{"compound": "Al2SbAs", "space_group": "P-4m2", "system": "F on Sb's site, an ordered alloy", "method": "DD-RSH-CAM", "shortest F–Al separation, defect charge +2 [Å]": 1.86, "F off-site displacement, q = +2 [Å]": 1.21, "shortest F–Al separation, defect charge 0 [Å]": 1.87, "F off-site displacement, q = 0 [Å]": 1.44}